DFT (r2SCAN) gives CuAuSrSi₂ [#119] (uniaxial strain ∥ [001]: -1.6%) an average strain perpendicular to the loading direction of 0.550 %.
hybrid DFT (HSE06) predicts that RhLiF₄ [#65] (uniaxial strain ∥ [010]: +2.4%) has an average strain perpendicular to the loading direction of -0.216 %.
r2SCAN+D3(BJ) gives 1T-titanium disulphide [#164] (uniaxial strain ∥ [112̄0]: -1%) an average strain perpendicular to the loading direction of 0.193 %.
DFT (r2SCAN) gives layered hexagonal MoMgN₂ (uniaxial strain ∥ [0001]: +2%) an average strain perpendicular to the loading direction of -0.217 %.
hybrid DFT (HSE06) gives ordered Mg₀.₅Hg₀.₅Se [#122] (uniaxial strain ∥ [001]: +2%) an average strain perpendicular to the loading direction of -0.821 %.
DFT (r2SCAN) predicts that PdBaO₃ [#186] (uniaxial strain ∥ [112̄0]: +2.4%) has an average strain perpendicular to the loading direction of -0.482 %.
DFT (r2SCAN) gives TiLi₂N₂ [#164] (uniaxial strain ∥ [11̄00]: -1.2%) an average strain perpendicular to the loading direction of 0.268 %.
r2SCAN+D3(BJ) gives SnHfS₂Te₂ [#156] (uniaxial strain ∥ [112̄0]: +2%) an average strain perpendicular to the loading direction of -0.534 %.
r2SCAN+D3(BJ) predicts that ordered Hf₀.₈Zr₀.₂S₁.₈Te₀.₂ [#156] (uniaxial strain ∥ [112̄0]: -1.5%) has an average strain perpendicular to the loading direction of 0.263 %.
r2SCAN+D3(BJ) gives rhombohedral dibismuth triselenide [#166] (uniaxial strain ∥ [0001]: -3%) an average strain perpendicular to the loading direction of 0.625 %.
DFT (r2SCAN) gives VTi₂Si₂ [#127] (uniaxial strain ∥ [110]: +0.5%) an average strain perpendicular to the loading direction of -0.138 %.
hybrid DFT (HSE06) gives Si₄C₃Ge [#121] (uniaxial strain ∥ [110]: +0.5%) an average strain perpendicular to the loading direction of -0.087 %.